Simulation summary

I2K5N (P4/mmm) by DFT (PBE) -> volume 38.3 Å3/atom